Calculated properties

formula	space group	case	method	remark	result	lab value
InAl₃N₂P₂	P3m1, no. 156	(112̄0) face, slab thickness = 5.3 Å	HSE06	-	electron affinity 3.90 eV	-
Zn₂Hg₃SeTe₄	C2, no. 5	-	WC	doubtful: it includes the strain energy of another functional's geometry	formation energy -0.27 eV/atom	-
Zn₃Cd₅Hg₂Se₂Te₈	Pm, no. 6	-	PBEsol	-	density 6.283 g/cm³; mean distance to the nearest neighbour 2.669 Å; lattice constant a 7.697 Å; lattice constant b 4.437 Å; lattice constant c 18.28 Å; β of the conventional cell 98.23 °	-
Hg₂Zn₂S₃Te	Pm, no. 6	Br atom occupying a Te lattice site (next to 3 Hg and 1 Zn), 1/4 substitution	LDA	doubtful: it includes the strain energy of another functional's geometry	substitution energy -0.77 eV	-
Sr2Cu4ZnSi3	C222	As substituting for Si (4-fold site), 1 in 9	HSE06	-	density of states within about 0.4 eV of the Fermi level 0.331 states/eV per atom	-
MgTaPt₂	P4/mmm, no. 123	-	PBEsol	-	elastic Debye temperature 326.8 K	-
Cs₂LiYI₆	Fm3̄m, no. 225	neutral Y-on-Li antisite defect, 40-atom supercell	r²SCAN	-	net spin moment of the cell 2 μB; largest spin moment on one atom 0.522 μB	-
SnSi₂N₄	Cc, no. 9	O atom occupying a N lattice site (site 2 of 4), 1/16 substitution	PBEsol	-	substitution energy -1.14 eV	-
Fr₃Cu₃As₂	R3̄m, no. 166	C atom occupying an As lattice site, 1/8 substitution	r²SCAN	-	net spin moment of the cell 1 μB; largest spin moment on one atom 0.254 μB	-
6R-tantalum disulfide	-	-	rVV10	-	lattice constant a 3.384 Å; lattice constant c 35.98 Å	a = 3.335, c = 35.85 Å (6R)
La₂Ni₄GeSi₃	P4̄m2, no. 115	neutral Ge-on-Si antisite defect (4-fold site), 30-atom supercell	r²SCAN	-	density of states within about 0.4 eV of the Fermi level 0.601 states/eV per atom	-
Ca₂LaCu	P4mm, no. 99	-	PET-MAD-S 1.6 (machine-learned potential)	without LO-TO splitting	highest zone-center phonon 161 cm-1	-